When cadmium incorporated on the vanadium sublattice (Cd(V)) in m-lanthanum vanadate (1 out of 4) is calculated with DFT-r2SCAN, the computed E_LUMO − E_HOMO is 0.744 eV.

We ran optB86b-vdW on Rh substituting for Re in ReSTe (F-43m) (1 in 16) and found that its computed E_LUMO − E_HOMO is 0.161 eV.

When a neutral interstitial hydrogen atom (H(i)) in rhombohedral HgO3Pb (R-3, #148) (40-atom supercell) is calculated with DFT-r2SCAN, the computed E_LUMO − E_HOMO is 0.000 eV.

We ran MN12-SX on a neutral aluminum antisite on the chromium site (AlCr) (next to 10 Al and 4 Cr) in orthorhombic AlCr (Pnma, #62) (32-atom supercell) (remark: doubtful: the moment doesn't fit the electron count, so bands are partly filled on this k-mesh) and found that its computed E_LUMO − E_HOMO is 0.000 eV, its net spin magnetic moment per cell is 2 μB and its highest spin magnetic moment among all atomic sites is 3.138 μB.

We ran r²SCAN+D3(BJ)-ATM on S substituting for Sb (site 2 of 5) in In4Ga4As3Sb5 (Pmm2) (1 in 10) and found that its computed E_LUMO − E_HOMO is 0.000 eV.

When erbium incorporated on the bismuth sublattice (ErBi) in rhombohedral AlBiO3 (1 out of 8) is calculated with r²SCANh, the computed E_LUMO − E_HOMO is 4.185 eV, the net spin magnetic moment per cell is 3 μB and the highest spin magnetic moment among all atomic sites is 2.975 μB.

When zinc incorporated on the bismuth sublattice (ZnBi) in skippenite (Bi2Se2Te) (R-3m, #166) (1 out of 14) is calculated with HSE06+D3(BJ), the computed E_LUMO − E_HOMO is 0.000 eV.

We ran DFT-HSE06 on cobalt incorporated on the copper sublattice (CoCu) in chalcopyrite copper gallium telluride (1 out of 8) and found that its computed E_LUMO − E_HOMO is 0.816 eV, its net spin magnetic moment per cell is 2 μB and its highest spin magnetic moment among all atomic sites is 1.890 μB.

When monoclinic Cd11RuTe12 (C2, #5) is calculated with OFR2, the computed E_LUMO − E_HOMO is 0.000 eV.

When a neutral Mg interstitial in MgGeNb2O8 (Cm) (36-atom cell) is calculated with DFT-HSE06, the computed E_LUMO − E_HOMO is 1.332 eV.

We ran PBEsol0 on iron incorporated on the cobalt sublattice (FeCo) (site 1 of 2) in monoclinic C2Co3O10Se2 (C2/m, #12) (1 out of 6) and found that its computed E_LUMO − E_HOMO is 3.069 eV, its net spin magnetic moment per cell is 19 μB and its highest spin magnetic moment among all atomic sites is 3.574 μB.

When iodine incorporated on the selenium sublattice (ISe) (site 1 of 3) in trigonal Hg5S3Se3Zn (P3m1, #156) (1 out of 9) is calculated with DFT-HSE06, the computed E_LUMO − E_HOMO is 0.000 eV.

We ran PBE0-1/3 on phosphorus incorporated on the oxygen sublattice (PO) (next to 3 Zr) in monoclinic lead zirconate (P2_1/c, #14) (1 out of 24) and found that its computed E_LUMO − E_HOMO is 2.595 eV, its net spin magnetic moment per cell is 1 μB and its highest spin magnetic moment among all atomic sites is 0.419 μB.

When monoclinic Pb3S4SeSn2 (C2, #5) is calculated with DFT-HSE06, the computed E_LUMO − E_HOMO is 0.265 eV.

We ran DFT-HSE06 on S substituting for C (site 6 of 7) in 21R-SiC (R3m) (14.3% S) and found that its computed E_LUMO − E_HOMO is 0.204 eV.

When a neutral sulfur vacancy defect (VS) (site 4 of 4) in monoclinic Cd4S4TeZn (Cm, #8) (30-atom supercell) is calculated with HISS, the computed E_LUMO − E_HOMO is 0.738 eV.